OH- and H-passivated Si(100)-2×1 with one of each per dimer, lined up on opposite sides of the dimer row, reaction O-H* + O-SiH(NMe2)2* → (O)2SiH(NMe2)* + HNMe2 (later ligand exchange; following O-H* + SiH(NMe2)3 → O-SiH(NMe2)2* + HNMe2; the grafted Si is bonded to one O of the surface), 1.18 nm² cell by r2SCAN+rVV10 (remark: so low a frequency is only rough) → lower bound on the imaginary frequency of the transition state 134 cm^-1
(101) surface of α-cristobalite SiO₂ with 4.9 Q³ silanols per nm², reaction O-SiHCl2* + NH3 → O-SiCl2(NH2)* + H2 (co-reactant's ligand exchange; following O-H* + SiHCl3 → O-SiHCl2* + HCl; the grafted Si is bonded to one O of the surface), 1.63 nm² cell by r2SCAN+rVV10 → lower bound on the imaginary frequency of the transition state 733 cm^-1